First-principles data

luzonite-type Ga₀.₇₅Al₀.₂₅As, Auᵢ, chemically ordered alloy by DD-RSH-CAM → distance from the Au atom to its nearest neighbour, As (charge +1) 2.53 Å, distance from the Au atom to its nearest neighbour, As (charge -1) 2.42 Å
Al2SbAs [P-4m2], Au on Al's site, an ordered alloy by DD-RSH-CAM (remark: this charge state isn't settled) → distance from the Au atom to its nearest neighbour, As (charge +1) 2.51 Å, displacement of the Au atom from the lattice site (charge +1) 0.25 Å